Calculated properties

compound & symmetry & system & functional & result \\
\hline
MoCoNi$_{2}$ & P4/mmm, No. 123 & - & r2SCAN & density of states within about 0.2 eV of the Fermi level 1.368 states/eV per atom; mean Fermi velocity 2.199 10⁵ m/s \\
Ta$_{3}$Cu$_{5}$ & P4/mmm, No. 123 & +0.8% (001) biaxial strain & PBEsol & density of states within about 0.2 eV of the Fermi level 0.837 states/eV per atom; mean in-plane stress, positive in tension 1.511 GPa \\
B3N2Sb & Fmm2 & - & r2SCAN+D3(BJ) & density of states within about 0.2 eV of the Fermi level 0.153 states/eV per atom \\
Zr$_{2}$B$_{3}$ & Cmcm, No. 63 & -1% [001] uniaxial strain & HISS & density of states within about 0.2 eV of the Fermi level 0.240 states/eV per atom; energy relative to the unstrained cell 1.987 meV/atom; uniaxial stress, positive in tension -5.487 GPa \\
L10 TiAl & - & - & r2SCAN+rVV10 & density of states within about 0.2 eV of the Fermi level 0.804 states/eV per atom; mean Fermi velocity 4.055 10⁵ m/s \\
Sr2PdLi & P4/mmm & - & r2SCAN & density of states within about 0.2 eV of the Fermi level 0.649 states/eV per atom; mean Fermi velocity 4.940 10⁵ m/s \\
TaPt$_{6}$Ga & P4/mmm, No. 123 & - & LDA & density of states within about 0.2 eV of the Fermi level 0.212 states/eV per atom \\
Fe$_{5}$Co$_{2}$ & C2/m, No. 12 & -1.5% [010] uniaxial strain & PBEsol & density of states within about 0.2 eV of the Fermi level 0.712 states/eV per atom; spin polarisation near the Fermi level -12.16 %; largest spin moment on one atom 2.527 μB; energy relative to the unstrained cell 1.762 meV/atom; uniaxial stress, positive in tension -3.169 GPa \\
LaCo$_{2}$B$_{2}$ & I4/mmm, No. 139 & constrained to the LaTi$_{2}$B$_{2}$ lattice & PBEsol & density of states within about 0.2 eV of the Fermi level 0.808 states/eV per atom \\
Fe$_{6}$InSb & P4/mmm, No. 123 & +3.6% (001) biaxial strain & PBEsol & density of states within about 0.2 eV of the Fermi level 0.899 states/eV per atom; spin polarisation near the Fermi level -42.19 %; largest spin moment on one atom 2.458 μB; magnetocrystalline anisotropy (positive for an easy axis) -0.145 meV/atom; magnetocrystalline anisotropy per volume (positive for an easy axis) -1.743 MJ/m³; orbital moment of the most magnetic element 0.062 μB \\
Zr$_{2}$WTi$_{2}$C$_{5}$ & R3m, No. 160 & - & AM05 & density of states within about 0.2 eV of the Fermi level 0.264 states/eV per atom \\
Ba2Fe2OSe2Cl2 & I4/mmm & - & PBEsol & density of states within about 0.2 eV of the Fermi level 0.410 states/eV per atom; spin polarisation near the Fermi level -69.30 %; shear modulus (Hill average) 17.56 GPa; Young's modulus (Hill average) 48.07 GPa; elastic constant C11 86.11 GPa; elastic constant C12 82.70 GPa \\
LaZn$_{3}$Al & I4mm, No. 107 & at 2 GPa & PBEsol & density of states within about 0.2 eV of the Fermi level 0.437 states/eV per atom \\
NiCuCl$_{6}$ & R-3, No. 148 & - & optB88-vdW & density of states within about 0.2 eV of the Fermi level 1.248 states/eV per atom \\
V$_{4}$Zr & I4/m, No. 87 & - & LDA & density of states within about 0.2 eV of the Fermi level 1.614 states/eV per atom \\
TaAg & Pm-3m, No. 221 & constrained to the TaRu lattice & LDA & density of states within about 0.2 eV of the Fermi level 0.690 states/eV per atom; mean Fermi velocity 3.832 10⁵ m/s \\
Co$_{3}$CuAl$_{3}$ & R3m, No. 160 & -1.5% [0001] uniaxial strain & HSE06 & density of states within about 0.2 eV of the Fermi level 0.324 states/eV per atom; spin polarisation near the Fermi level -28.61 %; largest spin moment on one atom 2.039 μB \\
Co$_{3}$Al$_{4}$ & I4/mmm, No. 139 & -0.75% (001) biaxial strain & HSE06 & density of states within about 0.2 eV of the Fermi level 0.162 states/eV per atom; spin polarisation near the Fermi level 32.26 %; largest spin moment on one atom 1.646 μB \\
Pt2Mo-type VNi$_{2}$ & Immm, No. 71 & - & vdW-DF3-opt1 & density of states within about 0.2 eV of the Fermi level 0.860 states/eV per atom; mean Fermi velocity 3.513 10⁵ m/s \\
Co$_{2}$IrAl$_{4}$ & R-3m, No. 166 & - & LDA & density of states within about 0.2 eV of the Fermi level 0.572 states/eV per atom \\
Fe$_{4}$Ga$_{3}$Si & Im-3m, No. 229 & - & TASK & density of states within about 0.2 eV of the Fermi level 0.886 states/eV per atom; spin polarisation near the Fermi level -75.72 %; largest spin moment on one atom 2.384 μB \\
Pd$_{3}$Pt$_{2}$Fe$_{3}$ & R-3m, No. 166 & constrained to the Co$_{3}$Pt$_{2}$Fe$_{3}$ lattice & r2SCAN & density of states within about 0.2 eV of the Fermi level 0.561 states/eV per atom; spin polarisation near the Fermi level -48.14 %; largest spin moment on one atom 3.215 μB \\
ZrCoNiZn & F222 & -3% biaxial strain in the (110) plane & MS0 & density of states within about 0.2 eV of the Fermi level 0.594 states/eV per atom; mean Fermi velocity 3.564 10⁵ m/s \\
Ni$_{6}$Ga$_{2}$In & C2/m, No. 12 & - & HSEsol & density of states within about 0.2 eV of the Fermi level 0.412 states/eV per atom \\
Mn$_{3}$STe$_{2}$ & Imm2, No. 44 & constrained to the Zn$_{3}$STe$_{2}$ lattice & r2SCAN & density of states within about 0.2 eV of the Fermi level 0.221 states/eV per atom; spin polarisation near the Fermi level -61.33 %; largest spin moment on one atom 4.418 μB \\
Ba2FePtO6 & Fm-3m & -0.8% biaxial strain in the (110) plane & OFR2 & density of states within about 0.2 eV of the Fermi level 0.476 states/eV per atom; spin polarisation near the Fermi level -27.98 %; largest spin moment on one atom 3.688 μB \\
In2GaTe2S & P4mm & at 1 GPa & rev-vdW-DF2 & density of states within about 0.2 eV of the Fermi level 0.371 states/eV per atom \\
Mn$_{4}$Fe$_{2}$GaSn & Pmmm, No. 47 & - & r2SCAN & density of states within about 0.2 eV of the Fermi level 0.825 states/eV per atom; spin polarisation near the Fermi level -5.52 %; largest spin moment on one atom 3.021 μB \\
Hg2CuTi-type Ti$_{2}$FeGa & - & +1.2% [111] uniaxial strain & vdW-DF-C09 & density of states within about 0.2 eV of the Fermi level 1.658 states/eV per atom; mean Fermi velocity 1.490 10⁵ m/s \\
ordered Ti$_{0.5}$Hf$_{0.5}$N & R-3m, No. 166 & at 6 GPa & TM & density of states within about 0.2 eV of the Fermi level 0.383 states/eV per atom; mean Fermi velocity 6.661 10⁵ m/s \\
Cr$_{8}$Al & I4/mmm, No. 139 & +1% axial strain along [001] at fixed cross-section & BEEF-vdW & density of states within about 0.2 eV of the Fermi level 0.763 states/eV per atom \\
Ba$_{2}$IrN$_{6}$ & Fm-3m, No. 225 & constrained to the Ba$_{2}$IrO$_{6}$ lattice & LDA & density of states within about 0.2 eV of the Fermi level 1.232 states/eV per atom \\